Computed values

Task: estimate the r²SCAN molecular dynamics result for the recoil ejection of SiF from the surface of Si(111), with one H on each top Si atom, then modified (H replaced by F: 2.6 per nm²) (kick along the outward normal to the group SiF as a whole, which has 3 Si-Si bonds to the surface and whose Si lies 1.62 Å below the highest atom, 1.15 nm² cell at 0 K) (remark: this method missed its lab check on differences between elements' cohesive energies; the threshold for a recoil of one of its atoms alone could be quite different).
Answer: threshold energy for recoil ejection 7.48 eV and ratio of threshold recoil energy to frozen-atom removal energy 1.19

Q: What does r²SCAN molecular dynamics give for the recoil ejection of Al from the surface of bare α-Al2O3(0001) (kick 25° from the outward normal at a random open azimuth to the Al atom, which has 3 Al-O bonds to the surface and is outermost, 1.37 nm² cell at 0 K) (remark: not checked against measurements)?
A: The threshold energy for recoil ejection is 18.0 eV and the ratio of threshold recoil energy to frozen-atom removal energy is 1.26.